Computed values

(100) scandium orthoaluminate perovskite surface in Pnma, film 5.2 angstroms in thickness; HSE06 hybrid DFT; specific surface energy: 1.6 J/m^2
(110) WTiO4 surface in I41md, film 4.7 angstroms in thickness; HSE06 hybrid DFT (remark: doubtful: it includes the strain energy of another functional's geometry); specific surface energy: 1.0 J/m^2
(010) Y2CoSi2 surface in C2/m, film 4.1 angstroms in thickness; HSE06 hybrid DFT (remark: doubtful: it includes the strain energy of another functional's geometry); specific surface energy: 1.6 J/m^2
(101) Ti4NiZn surface in P4/mmm, film 11.4 angstroms in thickness; SevenNet-0 (machine-learned potential); specific surface energy: 1.9 J/m^2
(11-20) PtCuAl surface in P-3m1, film 4.2 angstroms in thickness; EAM (force field); specific surface energy: 1.6 J/m^2
(11-20) Sc4Au2AgGa surface in R-3m, film 11.9 angstroms in thickness; HSE06 hybrid DFT (remark: doubtful: it includes the strain energy of another functional's geometry); specific surface energy: 1.2 J/m^2
(010) CaMg5Ag2 surface in Immm, film 4.3 angstroms in thickness; r2SCAN+D3(BJ)-ATM; specific surface energy: 0.9 J/m^2
(100) Hf2Ga5 surface in P4/mbm, film 9.3 angstroms in thickness; r2SCAN meta-GGA (remark: doubtful: it includes the strain energy of another functional's geometry); specific surface energy: 1.5 J/m^2
(010) MgCdTe2 surface in C2/m, film 4.2 angstroms in thickness; DFT-LDA; specific surface energy: 0.5 J/m^2
(100) AgCu2Al surface in Pmmn, film 6.4 angstroms in thickness; GGA-PBEsol; specific surface energy: 1.4 J/m^2
(11-20) SrLaTeSe surface in R3m, film 11.0 angstroms in thickness; HSE06 hybrid DFT (remark: doubtful: it includes the strain energy of another functional's geometry); specific surface energy: 0.7 J/m^2
BeCdHgTe3 in Cm, (010) surface, 10.9 Å film; r2SCAN meta-GGA; specific surface energy: 0.2 J/m^2